Computed values

We ran r²SCAN+U+rVV10 shifted to the HSE06 gap on FeLiCs$_{2}$Br$_{6}$ (space group Fm-3m) and found that its direct absorption at 589 nm is 0.00 per μm and its efficiency of an ideal solar cell 0.5 μm thick by direct absorption is 11.2 %.
We ran r²SCAN shifted to the HSE06 gap on AgPH$_{2}$Se$_{4}$ (space group P1) and found that its refractive index at long wavelengths is 2.38, its electronic permittivity is 5.64, its refractive index at 589 nm is 2.60, its birefringence at long wavelengths is 0.189, its birefringence at 589 nm is 0.258 and its onset of direct absorption at 1 per μm is 2.65 eV.
We ran r2SCAN on Zn$_{4}$PtRh (space group C2/m) and found that its interband ε2 (0.5 eV) is 28, its interband ε2 (0.75 eV) is 19, its interband ε2 (1 eV) is 17, its interband ε2 (1.25 eV) is 18, its interband ε2 (1.5 eV) is 15 and its interband ε2 (2 eV) is 14.
When Y3ScRh4 (space group P4/mmm) is calculated with r2SCAN, the interband ε2 (3 eV) is 8.2 and the interband ε2 (5 eV) is 9.8.
We ran r2SCAN on Li2CuP4O12 (space group P-1) and found that its mean electron mass is 34.00 m_e.
When Ru$_{3}$CoHf$_{4}$ (space group Pmmm) is calculated with r2SCAN, the net moment is 0.15 μB/atom.
We ran r2SCAN on Ga$_{5}$CuSc$_{3}$ (space group P-62m) and found that its field gradient Vzz (Sc) is -2.27 ×10²¹ V/m², its field gradient's asymmetry (Sc) is 0.35, its quadrupole coupling size (Sc) is 12.1 MHz, its highest NQR line (Sc) is 2.55 MHz, its field gradient Vzz (Cu) is -0.08 ×10²¹ V/m² and its field gradient's asymmetry (Cu) is 0.00.
We ran r2SCAN on Mg3Rh2PdSn3 (space group P-62m) and found that its reflectance (450 nm) is 41 %, its reflectance (550 nm) is 45 %, its reflectance (633 nm) is 54 % and its reflectance (650 nm) is 56 %.
We ran r2SCAN on Mg3IrSn3 (space group P63/mmc) and found that its permittivity at 633 nm (ε1) is -12 and its permittivity at 633 nm (ε2) is 29.
We ran r²SCAN+rVV10 on SrCsAsCl$_{6}$ (space group P312) and found that its energy above hull is 118 meV/atom, its cohesive energy is 3.34 eV/atom and its density is 2.64 g/cm³.
We ran r²SCAN+rVV10 on Sr3La4Se8 (space group C2/m) and found that its mean Bader basin volume (Sr) is 19.1 Å³, its mean Bader basin volume (La) is 23.2 Å³ and its mean Bader basin volume (Se) is 38.6 Å³.
We ran r2SCAN on Ga$_{3}$InAu$_{4}$Ba$_{2}$ (space group P-4m2) and found that its reflectance (450 nm) is 65 %, its reflectance (550 nm) is 67 %, its reflectance (633 nm) is 68 % and its reflectance (650 nm) is 68 %.